First-principles data

tetragonal ordered Ga$_{0.5}$Al$_{0.5}$Sb [P-4m2], W interstitial, chemically ordered alloy / r2SCAN+rVV10 / QTAIM charge of the W atom with the defect in the +2 charge state 0.16 e / QTAIM charge of the W atom with the defect in the +1 charge state -0.03 e / QTAIM charge of the W atom with the defect in the 0 charge state -0.19 e
cubic ordered Mg$_{0.75}$Cd$_{0.25}$Te [P-43m], W interstitial, chemically ordered alloy / r2SCAN+rVV10 / QTAIM charge of the W atom with the defect in the +3 charge state 0.82 e / QTAIM charge of the W atom with the defect in the 0 charge state 0.27 e